Q: What does DFT (PBE) give for CrAl3O6 (R3)?
A: The calculated band gap is 2.39 eV.